Calculated properties

Calculations on C on N's site in α-P3N5 (C2/c) (site 8f at 0.14 0.36 0.9) with r2SCAN with HSE06 band edges yield a transition level above valence band (+1/0) of 0.19 eV, a transition level below conduction band (+1/0) of 4.86 eV, a transition level above valence band (0/-1) of 1.62 eV and a transition level below conduction band (0/-1) of 3.44 eV.

Calculations on a Nb-on-Zr substitution in monoclinic ZrO2 with r2SCAN meta-GGA yield a transition level above valence band (+1/0) of 3.23 eV and a transition level above valence band (0/-1) of 3.72 eV.

With HSE06 hybrid DFT, we obtain for the Te–vacancy pair moving on the As sublattice in GaAs (q=+2) (remark: The guest and the vacancy have formal charges of one sign, so they may repel, and be kept together only by the definition; The lowest form's or the saddle's largest moves, in the smaller cell and then in HSE06, add up to over 0.8 Å, so HSE06's value is less sure; this method missed its lab check) a migration barrier (in all three dimensions) of 2.75 eV.

With r2SCAN meta-GGA, we obtain for hole self-trapping in Ga2GeO5 (Cmcm, no. 63) a trapping energy of 0.74 eV, a level above valence band of 2.14 eV, a distortion energy of 1.40 eV and a hopping barrier of 0.28 eV.

With r2SCAN+rVV10, we obtain for the CH3O3PSn(010) surface (P21/c, no. 14) (terminated by H over H and C, from the bulk band edges) an ionization energy of 5.85 eV.

With r2SCAN with HSE06 band edges, we obtain for a Zn-on-Sc substitution in Sc2Se3 (Fddd, no. 70) (Wyckoff site 16g, x = 0.12, y = 0.12, z = 0.04) a transition level above valence band (0/-1) of 0.01 eV and a transition level below conduction band (0/-1) of 1.44 eV.

Calculations on interstitial H in Ba2BiInS5 (Cmc21) (in the growth that favours it most) with r2SCAN+rVV10 with HSE06 band edges yield a formation energy with Fermi level at valence band top (charge +1) of 0.10 eV and a formation energy with Fermi level at valence band top (charge -1) of 3.47 eV.

Calculations on Yb2Cr2C3 (C2/m, no. 12) with r2SCAN meta-GGA yield an energy of formation of -0.25 eV/atom.